| Crystal | Space group | System | Theory | Result |
|---|---|---|---|---|
| tetragonal TiTaNbRh | P4mm | - | optB86b-vdW | N(E) within ~0.4 eV of EF 0.828 states/eV per atom |
| trigonal Ta5Mo4 | P-3m1 | hafnium replacing tantalum (site 3 of 3), 1 in 20 | HSE | N(E) within ~0.4 eV of EF 0.700 states/eV per atom |
| hexagonal Sc7P3 | P63mc | - | r2SCAN+SOC | N(E) within ~0.4 eV of EF 0.854 states/eV per atom |
| tetragonal CaAuZn2Ge | I4mm | - | HISS | N(E) within ~0.4 eV of EF 0.259 states/eV per atom |
| SrLaIr | P21/m | Pt substituting for Ir, 1 in 8 | r²SCAN | N(E) within ~0.4 eV of EF 0.569 states/eV per atom |
| ScNi6P4 | P-6m2 | neutral C interstitial, 33-atom cell | LDA | N(E) within ~0.4 eV of EF 0.466 states/eV per atom |
| monoclinic Hf2Ni2Si3 | P21/m | neutral native nickel interstitial, 28-atom cell | HSE | N(E) within ~0.4 eV of EF 0.275 states/eV per atom |
| A15 Nb3Ir | - | antimony replacing niobium, 1 in 24 | HSE | N(E) within ~0.4 eV of EF 0.479 states/eV per atom |
| NiAs-type aluminum phosphide | P63/mmc | manganese replacing aluminum, 1 in 18 | HSE | N(E) within ~0.4 eV of EF 0.124 states/eV per atom; DOS spin polarization near EF 47.23 %; net spin magnetization integrated over the cell 3.596 μ_B; largest atomic spin magnetic moment 3.943 μ_B |
| cubic Ta3NbRu12 | Im-3m | - | LDA | N(E) within ~0.4 eV of EF 1.119 states/eV per atom |
| trigonal La3NiAl5 | P31m | silicon replacing aluminum (9-fold site), 1 in 15 | LDA | N(E) within ~0.4 eV of EF 0.634 states/eV per atom |
| TiV5W2 | I4/mmm | Sc substituting for Ti, 1 in 4 | r²SCAN | N(E) within ~0.4 eV of EF 1.356 states/eV per atom |
| tetragonal Ca2CdAg | P4/mmm | - | r²SCAN | N(E) within ~0.4 eV of EF 0.678 states/eV per atom; ΔE_mix vs. Pm-3m CaAg and Pm-3m CaCd 18.63 meV atom⁻¹ |
| Zr7TaC4N4 | Pm | - | HSE | N(E) within ~0.4 eV of EF 0.238 states/eV per atom |
| cubic Zr7In | Fm-3m | neutral zirconium monovacancy (next to 2 In and 10 Zr), 32-atom cell | GGA-PBEsol | N(E) within ~0.4 eV of EF 1.370 states/eV per atom |
| trigonal La3Au2Ag3 | P31m | palladium replacing gold, 1 in 6 | r²SCAN | N(E) within ~0.4 eV of EF 0.718 states/eV per atom |